Hf2ZrSi3O12 (P1)
functional: PBEsol
avg. distance from Zr to its 4 NNs: 1.989 Å

SnGe3 (P63mc), neutral germanium monovacancy (next to 3 Ge and 1 Sn), periodic cell with 32 atoms
functional: WC
average DOS within approximately ±0.4 eV of the Fermi level: 0.236 states/eV per atom

Hf5SnC6 (P-62m)
functional: PBEsol
cell volume per atom: 14.7 Å³/atom

PtPdNi2 (Pmmm), neutral H interstitial, 32-atom cell, from the pure elements
functional: PBE
ΔE_f: 0.07 eV

LaAu3 (P63/mmc)
functional: PET-MAD-S 1.6 (machine-learned potential)
ΔH_f: -0.69 eV per atom

Ga2AlAsSb2 (Imm2), (0 1 0) face, 8.5 Å slab
functional: HSE06
calculated min. direct gap: 1.510 eV

Sr2Pt2Cd (Immm)
functional: PBE
average DOS within approximately ±0.2 eV of the Fermi level: 0.442 states/eV per atom

FeNiB2 (Pmn21), (1 0 0) face, 6.1 Å slab
functional: MACE-MPA-0 (machine-learned potential)
surface energy σ: 2.47 J/m^2

Ga4Al4P7As (P3m1)
functional: LDA
remark: doubtful: it includes the strain energy of another functional's geometry
ΔH_f: -0.48 eV per atom

ThCr2Si2-type BaPd2As2
functional: optB88-vdW
average DOS within approximately ±0.4 eV of the Fermi level: 0.463 states/eV per atom

H5As3O10 (P-1), ultrathin sheet, thickness of 2 layers
functional: r²SCAN+D4
remark: doubtful
directional harmonic mean hole mass ⟨1/m_h*⟩⁻¹: 7.865 m_e

SiGe (P-3m1), (11-20) face, 7.9 Å layer with hydrogen surface passivation
functional: HSE06
calculated electronic band gap: 2.10 eV
experimental value: Si0.5Ge0.5 (alloy, amorphous): optical gap 1.45 eV (film, hydrogenated a-Si,Ge:H, about 50 at.% Ge, glow discharge, Tauc plot)

PbBrI (R3m), ultrathin sheet, thickness of 2 layers
functional: r²SCAN+rVV10
remark: doubtful
conduction band minimum below the vacuum level: 3.73 eV

Ga2AlP3 (Imm2), (1 0 0) face, 5.8 Å slab
functional: SCAN
calculated min. direct gap: 0.941 eV

Ge3C (P-6m2), (11-20) face, 5.4 Å slab
functional: PBEsol
surface energy σ: 0.34 J/m^2

C2Si (P3m1), (11-20) face, 4.4 Å slab
functional: LDA
calculated electronic band gap: 0.00 eV

CrTaSe4 (Pmn21)
functional: LDA
remark: doubtful: it includes the strain energy of another functional's geometry
ΔH_f: -0.58 eV per atom

KNaGeF6 (F-43m), (1 1 0) face, 5.9 Å slab
functional: PBE
average nearest-neighbor distance: 1.966 Å
z_max − z_min of the slab's atomic positions: 5.286 Å
min. internuclear distance: 1.793 Å

Ru2CoNiAl2 (P2/m)
functional: PBE
average DOS within approximately ±0.4 eV of the Fermi level: 0.970 states/eV per atom
DOS spin polarization near E_F: -5.44 %
highest spin magnetic moment among all atomic sites: 0.811 μB

CoTe2 (Pnnm), neutral tellurium monovacancy, periodic cell with 24 atoms
functional: PBE
average DOS within approximately ±0.4 eV of the Fermi level: 0.647 states/eV per atom

Sr2HfRuO6 (I4/m), (1 0 0) face, 11.2 Å slab
functional: r2SCAN
net magnetic moment μ: 0.20 Bohr magnetons per atom

Cd2HgS2Se (P3m1)
functional: WC
remark: doubtful: the gap is so narrow that the bands may be crossed or inverted
calculated min. direct gap: 0.048 eV

WMo, (100)-oriented slab, thickness of about 8 Å, with substitution of the outermost Mo by Nb
functional: PBE
average nearest-neighbor distance: 2.676 Å
thickness between the outermost atoms: 6.426 Å
separation between a replacement atom and the closest atom in the rest of the thin film: 2.756 Å

ReSTe (F-43m)
functional: PET-MAD-S 1.6 (machine-learned potential)
ΔH_f: -0.46 eV per atom